Computed values

DFT-r2SCAN gives Mg at the Σ3(111)[1-10] coherent twin boundary in fcc Cu (substitutional at Cu site, 6.02 solute atoms/nm²) (remark: the solute's site lies off the boundary plane) a minimum Mg-Cu internuclear distance of 2.53 Å, a QTAIM (Bader) atomic charge of the Mg solute of 1.58 e and a normal expansion relative to the clean grain boundary of 0.15 Å. r²SCAN on r²SCAN+rVV10 geometries predicts that a C atom (in a molecule with no bond to the surface; bonded to 2 H and 2 C; one of 5 alike) of intact adsorbed (1,5-cyclooctadiene)(ethylcyclopentadienyl)iridium on α-cristobalite SiO2(101) with 4.9 single silanols per nm² (coverage 0.61 per nm²) has a ground-state Bader charge of C of 0.04 e, a Bader charge of C with the core hole (hole charge included) of -1.08 e, a ΔN_Bader of the adsorbate (core-hole state minus ground state, overestimates charge transfer) of 0.04 and a spread of initial-state C 1s binding-energy shifts over like sites (maximum minus minimum) of 0.59 eV. DFT (LDA) predicts that ZB GaN containing 37.5% magnesium and 12.5% tungsten (cation basis) (0 GPa, Ga24Mg18W6N48 quasirandom supercell, single configuration) (remark: not checked against measurements) has an E − Ewz of -28.0 meV per formula unit. optB88-vdW//rev-vdW-DF2 predicts that HCOOH adsorbate on Ru(0001) predosed with 0.6 p-cymene per square nanometre (1.59 nm² cell, cymene: p-cymene) (remark: the same calculation in rev-vdW-DF2 missed its lab check on clean surfaces; the clean surface's cell may differ in width) has an E_ads − E_ads(clean surface), positive if weaker of 0.03 eV. transition-state theory with Eckart tunneling on PW6B95-D3(BJ)//ωB97X-D3(BJ) predicts that the bimolecular gas-phase insertion step SiF2 + GeH4 → GeH3SiHF2 (remark: the same calculation in ωB97M-V missed its lab check on rates; may be far slower at low pressure) has a log10 of the high-pressure-limit rate constant (cm³ molecule⁻¹ s⁻¹) at 100 °C of -30.0, a log10 of the high-pressure-limit rate constant (cm³ molecule⁻¹ s⁻¹) at 200 °C of -26.3, a log10 of the high-pressure-limit rate constant (cm³ molecule⁻¹ s⁻¹) at 300 °C of -23.9 and a log10 of the high-pressure-limit rate constant (cm³ molecule⁻¹ s⁻¹) at 400 °C of -22.1. DFT-r2SCAN gives a Ga atom (bonded to 6 O; 3.74 Å from the defect) at interstitial H (charge -1; as H on metal; nearest metals Ga at 1.7 Å, In at 1.8 Å, Ga at 2.3 Å, In at 2.8 Å and Ga at 3.6 Å) in amorphous InGaO_x (In/Ga = 1/5) (remark: such values missed their lab check; a learned potential made the glass; usually not the lowest form at this charge) a C_Q(⁷¹Ga) of 8.2 MHz and an asymmetry parameter η of the electric field gradient tensor of 0.77. DD-RSH-CAM predicts that the Mg_Pb defect in B1 PbS has a nearest-neighbour Mg–S distance, charge state 0 of 2.64 Å and an off-center displacement of Mg (charge state 0) of 0.00 Å. optB88-vdW//rev-vdW-DF2 predicts that the loss of one H atom from adsorbed Ir(CH2CHCH2) to the Ir(111) surface, leaving Ir(CH2CCH2)* and H*, at a nitrogen precoverage of 5.8 atoms per nm² (supercell area of 1.03 nm²) (remark: this method puts whole depositions too far uphill) has a reaction energy E_rxn, non-interacting separate adsorbates of 1.11 eV. rev-vdW-DF2 gives SiH3Cl adsorbed on Co/Si-terminated CoSi(100) precovered with 0.6 iPr-dad per nm² (1.56 nm² cell, iPr-dad: 1,4-diisopropyl-1,4-diazabutadiene) (remark: it may split as it lands) a sum of net atomic Bader charges over the adsorbate of -0.25 e, a change in surface work function after adsorption of 0.19 eV and a largest harmonic frequency of the adsorbed species of 2094 cm⁻¹. ωB97M-V/SMD//B3LYP-D4 gives the fourth intermediate in the aqueous cleavage of the Si-O bond of Si(NH2)3-OSiH3 (a cluster model of silicon oxynitride) by HF with HCl (3 further explicit waters, etchant at 1 mol/L, its parts already together, associative path; at this point: adduct) a WBI(Si–O_leaving) of 0.35, an IAO atomic charge at the Si centre of 1.80 e, an intrinsic atomic orbital (IAO) charge of the departing oxygen of -0.83 e and a Wiberg bond index of the newly formed Si–F bond of 0.50. DFT-HSE06 gives F on O's site next to F on O's site in cubic Y2O3 (Ia-3) (charge -1, spin 1/2, about C1 symmetry, nucleus: O with 4 Y at 2.22 to 2.29 Å, 4.06 Å from the atom with the most spin) an oxygen-17 hyperfine interaction tensor eigenvalue closest to zero of -9.50 MHz, a ¹⁷O principal hyperfine coupling constant (middle by magnitude) of -9.78 MHz, a ¹⁷O A-tensor eigenvalue of largest magnitude of -19.1 MHz and a core-polarization contribution to the ¹⁷O isotropic hyperfine coupling constant of 2.01 MHz. rev-vdW-DF2//r²SCAN+rVV10 predicts that O-covered Au(111) at a coverage of 27.5 O atoms/nm², starting from the clean surface (0.87 nm² supercell) (remark: a rebuilt layer, which a real surface needn't reach; r2SCAN+rVV10 missed its lab check on level shifts) has an electron work function of 6.83 eV and a shift in work function (ΔΦ) caused by the surface modification of 1.39 eV. optB88-vdW//rev-vdW-DF2 gives the elementary step Al(CH3)2Cl* → Al(CH3)2* + Cl* on the Al-terminated (110) surface of Al3Ti at a preadsorbed Al coverage of 17.1 nm⁻² (supercell area of 1.4 nm²) (remark: the same calculation in rev-vdW-DF2 missed its lab check on clean surfaces' barriers) an activation energy from the adsorbed reactant of 0.42 eV and an ETS relative to the gas-phase reactant of -0.61 eV. DFT-r2SCAN predicts that an O atom (bonded to 3 Ga; 3.25 Å from the defect) at interstitial H (charge -1; as a hydroxyl; nearest metals Ga at 2.5 Å, Ga at 2.5 Å, Ga at 2.8 Å, Ga at 2.9 Å and Ga at 3.1 Å) in a-Ga2O3 (remark: such values missed their lab check; a learned potential made the glass; metals trap two of the electrons) has a nuclear quadrupole coupling constant C_Q of ¹⁷O of 5.99 MHz and an asymmetry parameter η of the electric field gradient tensor of 0.33. ωB97M-V/C-PCM//B3LYP-D4 gives Si–O bond cleavage in the low-k organosilicate cluster model Si(OSiH3)(CH3)2–OSiH3 by HF with H3PO4 in aqueous solution (3 additional explicit water molecules, 1 M preassociated etchant, direct pathway without an adduct, not the lowest pathway found) (remark: this method missed its lab check) a largest free energy barrier at 25 °C measured from the reactants or any preceding minimum of 110.3 kJ/mol. RPBE//r²SCAN+rVV10 gives the reaction B(C2H5)3(g) + H* → B(C2H5)2* + C2H6(g) (exchange with a surface group; the molecule's C atom bonds to the surface group's H atom, and the rest of the molecule stays on the surface) at a surface N atom on H-terminated GaN(000-1) (θ_H = 0.75 ML, cell area 1.05 nm²) (remark: not checked against measurements) an activation barrier relative to the adsorbed state of 2.69 eV, an ETS relative to separated reactants of 2.98 eV, a reverse activation barrier measured from the adsorbed final state of 2.92 eV and an energetic span δE, max(Ej − Ei) with state j after state i, desorption included of 2.98 eV. DFT-PBEsol gives diffusion of Si along the Ru(0001)–TiN(111) coincidence boundary, TiN being Ti-terminated (coincidence-site match of 16:13 surface cells, θ = 13.9°, TiN strain 0.3%, 0.3%) (remark: the same calculation in r2SCAN missed its lab check; an idealized interface) an energy of Si in the substitutional position above its ground-state configuration there of 0.00 eV and a relative energy of the substitutional Si–vacancy pair on Ru sites, referenced to the most stable Si state there of 1.61 eV. r²SCAN+rVV10 predicts that partially Br-exchanged AlN(10-10) (4.3 NH2 per nm² replaced by Br), originally with one NH2 on each top Al and one H on each top N (0.93 nm² supercell) (remark: from a provisional projection) has a mean Br-Al ICOHP for added bromine bonded to 1 Al of -6.02 eV and a mean Br-Al bond order (ICOBI) for added Br bonded to 1 Al of 0.77. transition-state theory on HSE06-D3(BJ)//r²SCAN+rVV10 predicts that the etch step (*Ge)(*Si)(*SiH)GeF + HF(g) + H2O(g) → (*Si)(*SiH)GeF2 + *GeH + H2O(g) (HF breaking the Ge-Ge back bond, with H2O as the proton's relay) on (2×1)-reconstructed Si0.5Ge0.5(100) surface with each dimer atom terminated by one hydrogen atom (at the reacting Ge, whose initial neighbours F, Si, Si and Ge sit at 1.77, 2.40, 2.47 and 2.44 Å, with cleavage of the 2.44 Å bond, lateral cell area 1.22 nm²) (remark: r2SCAN+rVV10 missed its lab check on barriers; one random arrangement of the alloy) has a log₁₀[k(25 °C)/s⁻¹] for reaction from the adsorbed complex of -17.7, a log₁₀[k(250 °C)/s⁻¹] for reaction from the adsorbed complex of -5.3 and a log₁₀[k(600 °C)/s⁻¹] for reaction from the adsorbed complex of 1.4. HSE06 ΔSCF on r²SCAN geometries predicts that a Zn atom (with a share of the trapped electrons; neighbours O at 1.90 and 1.94 Å; nearest metal Ga at 2.42 Å; 1.59 Å from the defect) at an O vacancy (charge 0; the missing O was bonded to 1 Ga and 3 Zn; nearest metals Zn at 1.6 Å, Ga at 1.6 Å, Zn at 2.4 Å, Zn at 2.4 Å and Ga at 3.2 Å) in amorphous GaZnO_x (Ga/Zn = 1/5) (remark: not checked against measurements; a learned potential made the glass) has a ΔBE(Zn 2p) relative to the Zn mean in the defect-free film of 0.36 eV. DFT-r2SCAN predicts that AlSb (F-43m, #216) (tensile loading in the [110] direction, uniaxial stress state) has a lowest phonon frequency at 20% tensile strain (small-supercell wavevectors, translational modes excluded, negative if imaginary) of 1.65 THz. PBE0-D3(BJ)/SMD//B3LYP-D4 gives aq. H2O2 oxidation of Ge(SiH3)(OH)2-SiH3 (Ge-Si bond, SiGe cluster model) (without extra explicit H₂O, c(etchant) = 1 mol/L, stepwise oxidation route) (remark: this method missed its lab check) a Gibbs free energy of INT3 relative to separated reactants (bond broken, nothing in its place, 25 °C) of 47.4 kJ/mol, a Gibbs energy of the fourth transition state relative to the separated reactants (Ge-O forms, O-O breaks and H transfer, 25 °C) of 88.0 kJ/mol and a Gibbs free energy change from the separated reactants to the product complex at 25 °C of -429.1 kJ/mol. DFT-HSE06 gives S on O's site next to a vacancy of O in monoclinic HfO2 (P21/c) (on the O site with 3 Hf neighbours at a mean 2.08 Å and the O site with 3 Hf neighbours at a mean 2.08 Å, net spin 1 μB at charge +3 and 0 μB at charge +2, in a metastable form at charge +3) (remark: it has rearranged away from the named sites; one charge is never the lowest (negative U)) a generalised configuration coordinate offset ΔQ between the +3 and +2 charge states of 3.26 amu^½ Å and a ΔR_max between charge states +3 and +2 of 0.21 Å. DFT-r2SCAN predicts that interstitial F in Ti2CN (I41/amd) (most stable site, F takes a site of N and pushes that atom out, F next to 6 Ti and 2 C and 1 N, one N atom moved from its own site to a site of C, host C displaced off the lattice sites) has a shortest fluorine-titanium distance of 2.12 Å, a shortest fluorine-carbon distance of 2.40 Å, a shortest fluorine-nitrogen distance of 2.75 Å and an off-centre distance of fluorine from the closest ideal nitrogen site (vacated) of 0.36 Å.